Cu2Li2SeTe (P-6m2) by OFR2 → heat of formation -0.53 eV per atom
Mo-Co-Al compound Mo3Co3Al2 (R32) by rev-vdW-DF2 → N(E) within ~0.2 eV of EF 0.895 states/eV per atom